DFT results

Crystal  Case  Theory  Remark  Thermodynamic threshold (T = 0 K) [eV]
F atom elimination from HOF upon gas-phase electron capture to leave the OH⁻ anion  -  ωB97M-V//ωB97X-D3(BJ)  not checked against measurements  0.34
the gas-phase dissociative ionization e⁻ + PH2(SMe) → PH(SMe) + H⁺ + 2 e⁻  -  B2GP-PLYP-D3(BJ)//ωB97X-D3(BJ)  not checked against measurements  16.62
the gas-phase dissociative electron attachment e⁻ + Si(nPr)Cl2 → SiCl2⁻ + nPr  -  PBE0-D3(BJ)//ωB97X-D3(BJ)  not checked against measurements  0.73
the gas-phase dissociative electron attachment e⁻ + BH2(NCO) → BH(NCO) + H⁻  -  B2GP-PLYP-D3(BJ)//ωB97X-D3(BJ)  not checked against measurements  3.79
gas-phase dissociative ionization e⁻ + AsH2(OEt) → AsH2⁺ + OEt + 2 e⁻  -  CCSD(T)//ωB97X-D3(BJ)  not checked against measurements; a structure keeps a stray imaginary mode  12.23
electron-induced dipolar dissociation of gaseous TaO2H into O⁻ and Ta(O)H⁺  -  r2SCAN-D4//ωB97X-D3(BJ)  not checked against measurements; a ground state's spin is unsure  13.65
the gas-phase dissociative electron attachment e⁻ + BMe2(PH3) → BMe2⁻ + PH3  -  PBE0-D3(BJ)//ωB97X-D3(BJ)  not checked against measurements  1.18
F atom elimination from SiFCl3 upon gas-phase electron capture to leave the SiCl3⁻ anion  -  PBE0-D3(BJ)//ωB97X-D3(BJ)  not checked against measurements  3.53
gas-phase ion-pair formation e⁻ + MoO2Cl2(SMe2) → MoOCl2(SMe2)⁺ + O⁻ + e⁻  -  ωB97M-V//ωB97X-D3(BJ)  not checked against measurements  11.08
the gas-phase dissociative electron attachment e⁻ + CH2ClI → CHClI⁻ + H  -  CCSD(T)//ωB97X-D3(BJ)  not checked against measurements  2.38
gas-phase dissociative electron attachment e⁻ + InMe(OSiMe3) → In(OSiMe3) + CH3⁻  -  B2GP-PLYP-D3(BJ)//ωB97X-D3(BJ)  not checked against measurements  0.50
gas-phase dissociative electron attachment e⁻ + Rh(iPr-amd)(CO)2 → Rh(iPr-amd)(CO)⁻ + CO  iPr-amd: N,N'-diisopropylacetamidinato  ωB97M-V//ωB97X-D3(BJ)  not checked against measurements  0.91
gas-phase dissociative electron attachment e⁻ + MoO(Me-amd) → Mo(Me-amd)⁻ + O  Me-amd: N,N'-dimethylacetamidinato  r2SCAN-D4//ωB97X-D3(BJ)  not checked against measurements; a ground state's spin is unsure  6.72
the gas-phase ion-pair formation e⁻ + Ni(C2H4)(CO)2 → Ni(CO)2⁻ + C2H4⁺ + e⁻  -  ωB97M-V//ωB97X-D3(BJ)  not checked against measurements; the double hybrid and the other functionals disagree  11.13
gas-phase dissociative ionization e⁻ + nPrSH → CH3CH2CHSH⁺ + H + 2 e⁻  parent molecule: 1-propanethiol  CCSD(T)//ωB97X-D3(BJ)  not checked against measurements  10.75
gas-phase dissociative ionization e⁻ + TaEtCl4 → TaEtCl3 + Cl⁺ + 2 e⁻  -  PBE0-D3(BJ)//ωB97X-D3(BJ)  not checked against measurements  16.83
reaction CuCl(CO)(g) + e⁻ → CuCl⁻(g) + CO(g)  -  ωB97M-V//ωB97X-D3(BJ)  not checked against measurements  0.32
electron-induced dipolar dissociation of gaseous IrF4 into F⁻ and IrF3⁺  -  CCSD(T)//ωB97X-D3(BJ)  not checked against measurements; includes a large, rough spin-orbit shift; a ground state's spin is unsure  11.28
gas-phase ion-pair formation e⁻ + BH2(NHMe) → BH(NHMe)⁺ + H⁻ + e⁻  -  PBE0-D3(BJ)//ωB97X-D3(BJ)  not checked against measurements  10.51
electron-induced dipolar dissociation of gaseous NiOF into O⁻ and NiF⁺  -  B2GP-PLYP-D3(BJ)//ωB97X-D3(BJ)  not checked against measurements  12.16
electron-induced dipolar dissociation of gaseous SiHCl2 into H⁻ and SiCl2⁺  -  CCSD(T)//ωB97X-D3(BJ)  not checked against measurements  10.89
gas-phase dissociative ionization e⁻ + CF2=CFCH=CH2 → CF2CFCHCH + H⁺ + 2 e⁻  parent molecule: 1,1,2-trifluoro-1,3-butadiene  CCSD(T)//ωB97X-D3(BJ)  -  18.42
gas-phase dissociative electron attachment e⁻ + HfCp(NH2) → Hf(NH2) + Cp⁻  -  CCSD(T)//ωB97X-D3(BJ)  not checked against measurements  2.48
the gas-phase ion-pair formation e⁻ + Sr(allyl) → Sr⁺ + allyl⁻ + e⁻  -  ωB97M-V//ωB97X-D3(BJ)  not checked against measurements  6.73